{"formula": "Al-substituted rutile TiO2 (8-f.u. supercell, 2 Al_Ti, 1 oxygen vacancy)", "case": "film orientation: (001), biaxial strain: -2%, space group: Cm, configuration: lowest in energy found, axes: ideal rutile with a ≤ b, conditions: single domain, 0 K, fixed strain", "xc": "DFT (PBEsol)", "remark": "the same calculation in r2SCAN+rVV10 missed its lab check; undoped rutile TiO2 comes out much too soft", "effective out-of-plane k value over ±1 MV/cm": 70.7, "induced polarization along the film normal at E = 1 MV/cm (stiffer bias polarity) [μC cm⁻²]": 5.79, "energy stored per unit volume at a through-thickness field of 1 MV/cm of the stiffer polarity [J/cm³]": 2.79}
{"formula": "low-density a-InGaZnO4 (ρ = 4.75 g/cm³)", "case": "11 O atoms (those within 4 Å of the defect) at an O vacancy holding one H (charge +1; as H on metal; the missing O was bonded to 1 Ga and 2 Zn; nearest metals Ga at 1.8 Å, Zn at 2.1 Å, Zn at 2.8 Å, In at 3.1 Å and Ga at 3.7 Å)", "xc": "DFT (r2SCAN)", "remark": "not checked against measurements; a learned potential made the glass; without the cell's charged background, about 0.2 eV higher per unit of positive charge", "average initial-state O 1s BE shift vs. the same atoms in the defect-free cell [eV]": 0.21}
{"formula": "oxygen vacancy (V_O) close to the interface between amorphous SiO2 and amorphous InGaZnO4", "case": "5.9 Å into the amorphous SiO2 from interface 2, total charge 0, reaction: Si-Si + HF → Si-F + H-Si", "xc": "hybrid DFT (HSE06)", "remark": "one path at one site in one model; not checked against measurements", "apparent reaction barrier measured from the isolated neutral site and gaseous HF [eV]": 1.58, "final-state energy on the reaction path, measured from the unreacted neutral site and isolated HF [eV]": -0.43}
{"formula": "initially clean asymmetric-dimer Si(100)-p(2×2) with HF added to a coverage of 6.8 × 10¹⁴ cm⁻²", "case": "recoil ejection of SiF3 from the surface, one run with SiF3 recoiling as a unit at an initial 4.895 eV along the outward normal, bound to the surface by 1 Si–Si bond, its Si starting 1.17 Å below the uppermost atom, 1.18 nm² supercell at 0 K", "xc": "r²SCAN molecular dynamics", "max. displacement in the slab as the SiF3 group gets clear [Å]": 0.45}
{"formula": "the gas-phase ion-pair formation e⁻ + LaMe → La⁺ + CH3⁻ + e⁻", "xc": "CCSD(T)//ωB97X-D3(BJ)", "remark": "not checked against measurements; an atom's spin-orbit lowering may be too small", "0 K thermochemical threshold energy [eV]": 8.27}
{"formula": "gaseous GaC7H18NO, the monomer of Ga2(dmap)2(Me)4", "case": "from the crystal with space group P21/c, 4 formula units per primitive cell, hypothetical packing copied from the In analogue, an ordered model of a disordered crystal", "xc": "rev-vdW-DF2", "electric dipole moment [D]": 4.59}
{"formula": "solid Fe(C5Me5)2", "case": "molecular crystal, space group Cmce, 2 formula units per primitive cell", "xc": "rev-vdW-DF2", "remark": "this method missed its lab check on differences between like compounds; probably too high, as the crystal has no thermal expansion or disorder", "entropy of sublimation at 298 K and 1 bar [J/(mol K)]": 198}
{"formula": "perovskite (SrTiO3)_8 containing 2 Sr-site La and 2 Ti-site Al", "case": "one quasi-random cell, stress-free, space group Amm2, pseudocubic axes a ≤ b ≤ c", "xc": "r²SCAN+rVV10", "remark": "not checked against measurements; functionals disagree on whether it's polar; omits the quantum motion that keeps real SrTiO3 non-polar; includes local shifts around the defects", "average polar displacement of Ti along a [Å]": 0.000, "mean Ti polar displacement ⟨ub⟩ [Å]": 0.007, "mean Ti polar displacement ⟨uc⟩ [Å]": 0.007, "ionic polarization calculated from formal charges [μC cm⁻²]": 0.7}